compound	symmetry	system	method	remark	result
triclinic ScPSe₂S₂	P1̄	for T = 600 K	r2SCAN+rVV10	-	median phonon group velocity (heat-carrying modes, minimum-κ direction) 1.2 km/s; median lifetime of heat-carrying phonons along the direction of lowest thermal conductivity 9.1 ps
Ba3SbP	P21/c	-	r2SCAN	-	fixed-lattice dE_CBM/dT at 300 K -0.20 meV/K; CBM ZPR (fixed lattice) -40 meV; phonon-induced CBM shift at T = 300 K in a fixed cell -83 meV
monoclinic Ni₅O₈	C2/m	for T = 300 K	r2SCAN+U	-	intragrain lattice thermal conductivity along a for a grain size of 100 nm 8.5 W/m-K; lattice thermal conductivity κ_L of an individual 100 nm crystallite along the b axis 22 W/m-K; c-axis κ_ph within one 100 nm crystallite 20 W/m-K
Ga2SeS2	Cc	-	r2SCAN	-	average vibrational frequency of the gallium atoms 178 cm^-1; average vibrational frequency of the selenium atoms 158 cm^-1; average vibrational frequency of the sulfur atoms 253 cm^-1
triclinic La₂SiO₄CN₂	P1̄	-	r2SCAN	without LO-TO splitting	top zone-centre optical mode 2047 cm^-1
orthorhombic ordered BaSe₀.₂S₀.₈	Immm	free carriers (electrons)	r2SCAN + SOC	-	(S²σ/τ)_max at T = 300 K 9.8 ×10¹⁰ W/(m K² s); (S²σ/τ)_max at T = 600 K 29 ×10¹⁰ W/(m K² s); (S²σ/τ)_max at T = 900 K 52 ×10¹⁰ W/(m K² s)
M'-type TaLuO₄	-	Ta 4f XPS peak, reference: tantalum, in space group 229	r2SCAN	-	core-level binding energy referenced to the VBM 23.41 eV; chemical shift of the core level 1.81 eV; ΔBE (initial-state contribution) -0.16 eV; screening contribution to ΔE_B 1.97 eV
V3O5F	Pmn21	-	r2SCAN+U	-	r.m.s. amplitude of vibration of fluorine parallel to the a axis at 298 K 0.074 Å; root mean square displacement (RMSD) of F along the crystallographic b axis at 298 K 0.088 Å; root mean square atomic displacement (F, ∥ c, 298 K) 0.086 Å